| Crystal | Space group | System | Method | Remark | Result |
|---|---|---|---|---|---|
| cubic Rb2UBr6 | Fm-3m | (001)-plane biaxial strain: +3% | PBEsol | doubtful | theoretical band gap Eg 0.00 eV |
| monoclinic CoCu6Al7 | P2/m | - | PET-OMat-S (machine-learned potential) | - | cell volume per atom 12.9 Å^3/atom |
| orthorhombic Pt3Ni3Zn2 | Pmmm | - | optB86b-vdW+SOC | - | total magnetic moment per atom 0.18 μ_B/atom |
| tetragonal Pt4S | P-42_1c | - | PBEsol | - | ΔEf 0.09 eV per atom |
| ScB4N5 | I-4 | - | MVS | doubtful | conduction-band effective mass 1.43 m0 |
| cubic Ni2SiS4 | Fd-3m | - | r²SCAN | - | ΔEf -0.41 eV per atom |
| tetragonal ScNbO4 | I4_1/amd | - | HSE06 | doubtful: it includes the strain energy of another functional's geometry | ΔEf -3.12 eV per atom |
| Cd8S6TeSe | Pm | - | mBJ | - | conduction-band effective mass 0.22 m0 |
| trigonal SrSiVSbO8 | P3 | - | HSE06 | - | theoretical band gap Eg 4.53 eV |
| orthorhombic BaMg3O4 | Cmmm | - | HSE06 | doubtful: it includes the strain energy of another functional's geometry | ΔEf -2.37 eV per atom |
| 3R-MoSe2 | R3m | - | PET-OMat-S+D3(BJ) (machine-learned potential) | - | cell volume per atom 19.7 Å^3/atom |
| WMoS3Se | - | 2D sheet, uniaxially strained in-plane by +2%, normal to a shortest lattice vector, remaining dimensions unchanged | revTPSS | - | conduction-band effective mass 0.37 m0 |
| trigonal Fe3RhPt2 | P3m1 | - | rMS-RPBEl | - | total magnetic moment per atom 1.57 μ_B/atom |
| tetragonal Cs2TlAlCl6 | P4/mmm | - | r²SCAN | - | mean density of states in a window of roughly ±0.2 eV centred on EF 0.078 states/eV per atom |
| cubic PuCo3C | Pm-3m | - | PBEsol+SOC | doubtful | total magnetic moment per atom 0.01 μ_B/atom |
| BaPdSn2 | Cmcm | - | PBEsol | - | cell volume per atom 27.1 Å^3/atom |
| Si2C3 | C2/m | +2% uniaxial strain along [100], other dimensions held | PBEsol+D3(BJ) | - | hole effective mass (harmonic mean over directions) 0.436 m0; E_strain 5.517 meV per atom; uniaxial normal stress (compression negative) 8.746 GPa |
| triclinic Sb3P5O14 | P-1 | - | r²SCAN | doubtful: it includes the strain energy of another functional's geometry | ΔEf -1.56 eV per atom |
| orthorhombic NbPdSi | Pnma | (010)-plane biaxial strain: -2.4% | HSE06 | - | cell volume per atom 14.6 Å^3/atom |
| tetragonal TaNbN | P4/nmm | - | r²SCAN | - | cell volume per atom 13.1 Å^3/atom |
| rhombohedral Pt3PdSe8 | R-3m | - | SOGGA11 | doubtful: so small a gap may close between the k-points | theoretical band gap Eg 0.02 eV |
| hexagonal Ga2InB3N6 | P-62m | - | HSE06+D3 | - | density ρ 3.595 g/cm³; average nearest-neighbor distance 1.718 Å; a-axis length 5.200 Å; c-axis length 7.311 Å; mean In-site bond distance (CN = 3) 1.862 Å |
| tetragonal Mn3CoNi4 | I4/mmm | fixed Mn3PtNi4 cell | PBEsol | - | total magnetic moment per atom 1.11 μ_B/atom |
| monoclinic Cs2Cu2Cd2Se3S | Cm | uniaxial [100] strain of +0.75% | HSE06 | - | theoretical band gap Eg 2.81 eV |
| Hf2CrRh | P4/mmm | - | PET-OMat-S (machine-learned potential) | - | bulk modulus B0 155 GPa |
| rhombohedral Sn5SiN8 | R-3m | - | PET-OMat-S (machine-learned potential) | - | elastic stiffness constant C44 88.37 GPa; ν (Hill average) 0.244; Vickers hardness HV from an empirical formula 15.70 GPa; aggregate compressional wave velocity VP 6.698 km/s; shear sound speed (polycrystalline) 3.897 km/s; Debye temperature derived from elastic moduli 551.5 K |
| orthorhombic NaTi2O4 | Pnma | - | r²SCAN | - | mean density of states in a window of roughly ±0.4 eV centred on EF 0.326 states/eV per atom; spin polarisation of the electronic states near the Fermi level 77.83 %; largest atomic spin magnetic moment 0.472 μB |
| tetragonal TiNb2Si2 | P4/mbm | - | PBEsol | - | mean density of states in a window of roughly ±0.2 eV centred on EF 0.283 states/eV per atom |
| monoclinic Cs6H2ClF3 | Cm | - | PBEsol | without LO-TO splitting | highest optical phonon frequency at Γ 648 cm-1 |
| cubic PtO | F-43m | - | r²SCAN | - | mean density of states in a window of roughly ±0.2 eV centred on EF 1.480 states/eV per atom; average vF 3.033 10⁵ m/s; ΔE (vs. P42/m phase) 951.4 meV per atom |
| Sr2NiPdS4 | C2/m | - | r²SCAN | - | ΔEf -1.38 eV per atom |
| orthorhombic Mg2Zn3S2Se3 | Imm2 | (010)-plane biaxial strain: -1% | HSE06 | - | conduction-band effective mass 0.19 m0 |